* Ge1 Ru1 Sc1 [P-62m], (10-10) slab, d_slab = 11.9 Å: DFT (PBEsol) (remark: doubtful: it includes the strain energy of another functional's geometry) surface energy σ 2.16 J/m²
* TaNbMo3 [R3m], (11-20) surface, 4.5 Å film: PET-OMat-S (machine-learned potential) surface energy σ 2.54 J/m²
* Al3 Hf1 Ni3 Zr2 [Amm2], (010) slab, d_slab = 5.9 Å: PET-OMat-S (machine-learned potential) surface energy σ 1.95 J/m²
* ScCu2N2I [P-6m2], (11-20) surface, 6.5 Å film: DFT (LDA) (remark: doubtful: it includes the strain energy of another functional's geometry) surface energy σ 0.74 J/m²
* Ge3 Pd5 Pt1 [Amm2], (010) slab, d_slab = 11.5 Å: DFT (PBE) (remark: doubtful: it includes the strain energy of another functional's geometry) surface energy σ 1.31 J/m²
* Cd1 Li1 O2 [R-3m], (11-20) slab, d_slab = 6.4 Å: vdW-DF-C09 (remark: doubtful: it includes the strain energy of another functional's geometry) surface energy σ 1.36 J/m²
* bcc vanadium metal, (110) slab, d_slab = 12.6 Å: DFT (PBE) (remark: doubtful: it includes the strain energy of another functional's geometry) surface energy σ 2.46 J/m² [experiment: V (bcc, Im-3m): mean surface energy = 2.5 J/m²]
* Mo1 Ni2 Pt2 Ti1 [Cm], (010) slab, d_slab = 5.5 Å: MACE-MPA-0 (machine-learned potential) surface energy σ 2.13 J/m²